Computed values

Crystal & System & Functional & Remark & Mean initial-state Ga 1s binding-energy shift (of the 18 bonded to 4 O, relative to the mean of all) [eV] & Mean initial-state Ga 1s binding-energy shift (of the 5 bonded to 5 O, relative to the mean of all) [eV] \\
\hline
Ga-Zn-O in the amorphous phase (Ga:Zn at. ratio 1:2) & 24 Ga atoms, sample 5, generated by quenching, no defect introduced & DFT (r2SCAN) & not checked against measurements; a learned potential made the glass & 0.00 & 0.01 \\